{"formula": "In7P6As", "sg": "Cm", "case": "Sb substituting for P (site 6 of 6), 5.56% Sb", "xc": "PBEsol+D3(BJ)", "calculated maximum bandgap in the neighbourhood of the Fermi energy [eV]": 0.443, "calculated electronic gap between occupied and empty levels [eV]": 0.443}